Calculated properties

Calculations on monoclinic InSb2S4Cl (space group C2/m) with HSE06 hybrid DFT yield a theoretical smallest direct band-gap energy E_g,dir of 1.99 eV and a theoretical fundamental gap including spin–orbit effects of 1.96 eV.

With HSE06 hybrid DFT, we obtain for BaSrCu4O8 (space group Cmmm) an enthalpy of formation of -1.2 eV atom⁻¹.

Calculations on rhombohedral Cd4CeBa4LiP7 (space group R3m) with r2SCAN meta-GGA yield a bulk modulus B of 55 GPa.

Calculations on cubic K-Hg compound KHg (space group Pm-3m) with r2SCAN+rVV10 yield a width of the transparency window above the lowest plasmon of 0.61 eV, a width of the spectral range with hyperbolic behavior of 0.00 eV, a C* value in CIELAB colour space of 60, a color coordinate L* of 91, an a* value of -14 and a b* color value (+ yellow, − blue) of 59.

Calculations on monoclinic TaTiO3N (space group P2_1/c) with r2SCANh yield a high-frequency dielectric constant ε_∞ of 7.01, a frequency of the softest optical mode at the Brillouin-zone center of 102 cm-1 and a highest zone-centre vibrational frequency including the LO shift of 852 cm-1.

Calculations on orthorhombic InS with r2SCAN+rVV10 yield a net magnetic moment μ of 0.0 μB per atom.

With HSE06 hybrid DFT, we obtain for KSiAs (space group P63mc) a theoretical smallest direct band-gap energy E_g,dir of 1.63 eV.

Calculations on tetragonal Ga5Si2As5 (space group P-42_1c) with r2SCANh yield a theoretical electronic band gap of 1.6 eV.

Calculations on trigonal Ta2Si4O13 (space group P321) with r2SCAN meta-GGA yield a bulk modulus B of 73 GPa.

With the Bethe-Salpeter equation for an X-ray absorption spectrum (on r2SCAN's bands), we obtain for BaSO4 (space group Pnma) a X-ray absorption cross section at the first maximum of the sulfur K edge from the Bethe–Salpeter equation of 1.23 Mb.

Calculations on tetragonal magnesium beryllium sulfide MgBeS2 (space group I-42d) with r2SCAN+rVV10 yield a net magnetic moment μ of 0.0 μB per atom.

Calculations on tetragonal Be2CuBS4 (space group I-42m) with r2SCAN meta-GGA yield a bulk modulus B of 109 GPa.

With r2SCAN meta-GGA, we obtain for the rhombohedral zinc gallium aluminum oxide Zn4Ga5Al3O16(10-11) surface (space group R3m) (remark: may be polar) a γ_surf of 1.7 J m-2.

Calculations on Ca(OH)Br (space group P63mc) with r2SCAN+rVV10 yield a density ρ of 3.35 g/cm^3, an E_compound − E_competing phases of -66 meV/atom and an E_coh of 4.42 eV atom⁻¹.

With r2SCAN meta-GGA, we obtain for the monoclinic strontium molybdenum oxide SrMo5O8(010) surface (space group P2_1/c) a γ_surf of 1.2 J m-2.

With r2SCAN meta-GGA, we obtain for hexagonal Ca-La-Pt compound Ca6LaPt3 (space group P6_3mc) a principal plasma energy ratio ħω_p,mid/ħω_p,max of 0.86, a solar absorption efficiency of a flat surface of 42 %, a T_vis (daylight, 10 nm thick film) of 42 %, a plasmonic figure of merit −ε′/ε″ at 633 nm of 0.59, a power reflection coefficient at 633 nm of 63 % and a polarization contrast in reflectance at 633 nm of 2 points.